{"formula": "AgCuSc2Se4", "sg": "#8", "case": "under an applied pressure of 6 GPa", "xc": "r2SCAN meta-GGA", "distance from Se to its farthest first-shell neighbor [Å]": 2.761, "volume change [%]": -8.707}
{"formula": "O4Sc2Sr", "sg": "#40", "xc": "r2SCAN+rVV10", "volume [Å³/atom]": 16.7}
{"formula": "Mg3Si4Y2Zn", "sg": "#69", "xc": "r2SCAN meta-GGA", "formation energy [eV atom⁻¹]": -0.41}
{"formula": "L12 Ni3Ti", "xc": "HSE06 hybrid DFT", "remark": "without LO-TO splitting", "ω_max(Γ) [cm^-1]": 275}
{"formula": "MgPbSSe", "sg": "#187", "xc": "DFT-LDA", "remark": "doubtful", "direction-averaged optical dielectric constant": 10.85, "static refractive index n(0) averaged over directions": 3.294}
{"formula": "NbSi8W3", "sg": "#47", "xc": "GGA-PBEsol", "resistivity ρ at 300 K [micro-ohm cm]": 21.8}
{"formula": "Al3Lu2Pt", "sg": "#166", "xc": "GGA-PBEsol", "remark": "without LO-TO splitting", "ω_max(Γ) [cm^-1]": 412}
{"formula": "Nb2FePtSn2", "sg": "I-42d", "case": "-3% biaxial strain in the (100) plane", "xc": "r2SCAN+rVV10", "strain-induced change in total energy [meV per atom]": 32.83, "half-trace of the in-plane stress tensor (compression negative) [GPa]": -9.592}
{"formula": "BeP2Sb2Si2Zn", "sg": "#5", "xc": "WC", "remark": "doubtful: it includes the strain energy of another functional's geometry", "enthalpy of mixing ΔH_mix from the I-4 end members BeZnSi2P4 and BeZnSi2Sb4 [meV per atom]": 72.20}
{"formula": "Ti2VW3", "sg": "#123", "xc": "r2SCAN+SOC", "near-Fermi-level density of states (DOS, window half-width ≈ 0.2 eV) [states/eV per atom]": 1.390}
{"formula": "Al2AsGa2Sb3", "sg": "#156", "xc": "GGA-PBEsol", "volume [Å³/atom]": 27.2}
{"formula": "P2ScTaTi2", "sg": "#107", "xc": "PET-MAD-S 1.6 (machine-learned potential)", "shear modulus (VRH average) [GPa]": 82.50, "VRH Young's modulus [GPa]": 208.2, "c11 [GPa]": 218.0, "c12 [GPa]": 119.1, "c13 [GPa]": 86.56, "c33 [GPa]": 295.9}
{"formula": "I6Mo", "sg": "#148", "case": "under an applied pressure of 8 GPa", "xc": "rVV10", "lowest Γ-point phonon frequency excluding acoustic modes (imaginary reported as negative) [cm^-1]": 60.06}
{"formula": "KSe2Sm", "sg": "#166", "case": "under an applied pressure of 0.5 GPa", "xc": "SCAN+rVV10", "volume [Å³/atom]": 29.6}
{"formula": "Ag2Ca3Ga", "sg": "#123", "xc": "r2SCAN meta-GGA", "compression modulus [GPa]": 41}
{"formula": "Bi2LaY", "sg": "#166", "case": "(10-10) biaxial strain, ε = -0.5%", "xc": "rev-vdW-DF2", "near-Fermi-level density of states (DOS, window half-width ≈ 0.2 eV) [states/eV per atom]": 0.152, "Fermi velocity averaged over the Fermi surface [10⁵ m/s]": 5.533}